## near-interfacial (V_O + H) defect in the a-Al2O3/bixbyite In2O3(001) heterostructure, 0.1 Å into the amorphous Al2O3 from interface 1
HSE06 results
remark: one site in one model; shallow levels aren't counted; the passivant doesn't stay bonded at the defect
stable charge with the Fermi level at the VBM of bixbyite In2O3: 3 e
stable charge with the Fermi level at the CBM of bixbyite In2O3: 1 e